Calculations on the surface reaction SiF3N(CH3)2* → SiF2N(CH3)2* + F* on the Si-terminated IrSi(011) surface (axes b < a < c) with harmonic transition-state theory on RPBE//rev-vdW-DF2 (remark: the saddle is mainly another motion than the bond's breaking) yield a log10 of the reverse rate constant in s⁻¹ at 300 °C, per site at unit coverages of -3.6 and a log₁₀ of the surface reaction probability per collision from the gas phase at 300 °C of -10.5.
With harmonic transition-state theory on r2SCAN+rVV10//rev-vdW-DF2, we obtain for SiH2Cl2* → SiH2Cl* + Cl* on the Sc/Si-terminated ScSi(010) surface (lattice constants c < a < b) (remark: the same calculation in rev-vdW-DF2 missed its lab check on barriers; the program warned about an electronic state; it probably has a faster way to split; no saddle was found on the path) a log10 of the reverse rate constant in s⁻¹ at 300 °C, per site at unit coverages of 5.3.
With harmonic transition-state theory on optB88-vdW//rev-vdW-DF2, we obtain for O-precovered Rh(211) (16.9 × 10¹⁴ O cm⁻²): O2* → 2 O* (1.07 nm² surface supercell) (remark: the same calculation in rev-vdW-DF2 missed its lab check on clean surfaces' barriers; the surface itself rearranges; an adsorbed state may be short-lived; the layer has a lower arrangement that the search missed; may include a further rebuilding of the surface; the layer is metastable; the products may have a lower form, or attract) a log10 of the reverse rate constant in s⁻¹ at 300 °C, per site at unit coverages of 8.6.
With harmonic transition-state theory on r2SCAN+rVV10//rev-vdW-DF2, we obtain for the reaction TiCl* + H* → Ti* + HCl* on Al-terminated Al3Ti(110) (remark: the same calculation in rev-vdW-DF2 missed its lab check on barriers) a log10 of the reverse rate constant in s⁻¹ at 300 °C, per site at unit coverages of 11.9.
Calculations on the reaction SiIN(C(CH3)(NCH(CH3)2))(CH(CH3)2)* → SiN(C(CH3)(NCH(CH3)2))(CH(CH3)2)* + I* on Ni-terminated δ-Ni2Si(100) (axes b < a < c) with harmonic transition-state theory on optB88-vdW//rev-vdW-DF2 (remark: the same calculation in rev-vdW-DF2 missed its lab check on barriers; the surface itself rearranges; the barrier may be too low, as DFT didn't follow the whole path) yield a log10 of the reverse rate constant in s⁻¹ at 300 °C, per site at unit coverages of 6.1.
With harmonic transition-state theory on rev-vdW-DF2, we obtain for the reaction Mo((CH3)3CN)2(N(CH3)2)* → Mo((CH3)3CN)2* + N(CH3)2* on Mo(110) (remark: this method missed its lab check on barriers; a ligand is bound by another atom than usual) a log10 of the reverse rate constant in s⁻¹ at 300 °C, per site at unit coverages of 1.6.
Calculations on CH2* → CH* + H* on Ir(111) already carrying 3.9 × 10¹⁴ C adatoms/cm² (1.03 nm² surface supercell) with harmonic transition-state theory on RPBE//rev-vdW-DF2 (remark: the layer rearranges into a lower form than its reference; the search may have missed a lower arrangement of the layer) yield a log10 of the reverse rate constant in s⁻¹ at 300 °C, per site at unit coverages of 9.0.
With harmonic transition-state theory on optB88-vdW//rev-vdW-DF2, we obtain for the splitting of surface-bound MoO2(NH)Cl into surface-bound MoO2NCl and one hydrogen adatom on the (001) face of beta-Mo2N terminated by molybdenum and nitrogen (remark: the same calculation in rev-vdW-DF2 missed its lab check on barriers) a log10 of the reverse rate constant in s⁻¹ at 300 °C, per site at unit coverages of 3.8.